## Hg₂Zn₂TeSe₃ (C2), (101)-oriented surface
r2SCAN+rVV10 results
IP: 5.62 eV

## Cd4BeSe5 (I-4), (210) surface
r2SCAN+rVV10 results
IP: 6.00 eV